Computed values

Crystal; Space group; System; measured; Method; Calculated smallest valence-to-conduction band gap at the same k-point [eV]
AlGeP; R3m; -; -; revTPSS; 1.158
Cu₂KNaSe₂; P3̄m1; -3% (0001) biaxial strain; -; DFT (LDA); 0.534
LiGaSe₂ (lithium selenogallate); P4̄m2; same cell size and shape as LiGaS₂; unstrained LiGaSe2 (Pna21): band gap = 3.57 eV; PBEsol+D3(BJ); 1.703
ReO3-type tungstic oxide; -; +1.2% (111) biaxial strain; unstrained WO3 (P21/c): smallest direct gap = 3.5 eV (direct optical gap, photoelectrochemical); mBJ; 2.872